First-principles data

According to MACE-MPA-0 (machine-learned potential), BaSrZrSnO6 in F-43m, cubic has a volume of 14.6 Å³ per atom.
According to DFT (PBEsol), a (100) slab of CaFe2PAs in I4mm, tetragonal (7.7 Å thick layer) has a work function of 4.07 eV.
According to LDA (VWN), an atomically thin sheet of tetradymite (Bi2Te2S) in R-3m, rhombohedral (1L) has a hole mass (harmonic mean over directions) of 0.344 m_e.
At the DFT (PBE) level, a neutral interstitial H atom in Pd2Si in P31m, trigonal (27-atom cell, Si-rich growth conditions) (remark: doubtful: it includes the strain energy of another functional's geometry) shows a formation energy of 0.89 eV.
At the DFT (r2SCAN) level, a (010) slab of Ta2O5 in Cmmm, orthorhombic (13.0 Å thick layer) shows an electron affinity of 4.54 eV. Experimentally, Ta2O5 (phase not stated) has an electron affinity of 3.2 eV.
According to DFT (PBE), the (110) surface of MgO in F-43m (6.5 Å film) has a mean distance to the nearest neighbour of 1.923 Å, a distance between the film's outermost nuclei of 4.791 Å and a shortest distance between two atoms of 1.885 Å.
According to DFT (PBE), a thin film exposing the (110) face of InTe (approximately 11 Å thick, with Pb on the outermost In sites) has a work function of 3.96 eV.
According to rev-vdW-DF2, an atomically thin sheet of ZrSSe in P3m1, trigonal (3L) (remark: doubtful) has an ionization potential of 5.91 eV.
At the DFT (PBEsol) level, Bi replacing Ca in ordered Sr0.5Ca0.5TiO3 in I-42m, tetragonal (site fraction 1/4) (remark: doubtful) shows a net spin moment of the cell of 0.316 μB and a largest spin moment on one atom of 0.028 μB.
According to DFT (PBE), a (11-20) slab of CdZn2Te3 in P3m1, trigonal (4.5 Å thick layer) has an ionization potential of 5.43 eV.
At the hybrid DFT (HSE06) level, Al replacing Si in orthorhombic SiSe2 (+1% equibiaxial strain parallel to (100), Al doping level 8.33%) (remark: doubtful: a missing or small moment may come from starting with too little spin, or none) shows a calculated widest gap near the Fermi level of 2.377 eV, a net spin moment of the cell of 0.000 μB and a largest spin moment on one atom of 0.000 μB. Experiment gives undoped SiSe2 (phase not stated) a band gap of 2.4 eV.
According to DFT (PBEsol), a neutral O vacancy (site 2 of 5) in MgZn4O5 in Cm (30-atom cell) has a mean outward shift of the defect site's first shell of neighbours of -0.160 Å and a largest shift of a host atom of 0.262 Å.
At the DFT (PBE) level, ordered Si0.5Ge0.5CO4 in P1, triclinic shows a volume of 12.6 Å³ per atom.
According to DFT (PBEsol), a (110) slab of RuNiCu in I4mm, tetragonal (9.1 Å thick layer) has a density of states within about 0.2 eV of the Fermi level of 1.469 states/eV per atom.
At the HSE03 level, the (11-20) surface of InBNP in P3m1 (5.1 Å film) shows an ionization potential of 5.29 eV.
At the DFT (PBE) level, the (11-20) surface of PtSeTe in P3m1 (7.8 Å film) (remark: doubtful: it includes the strain energy of another functional's geometry) shows a surface energy of 0.80 J/m².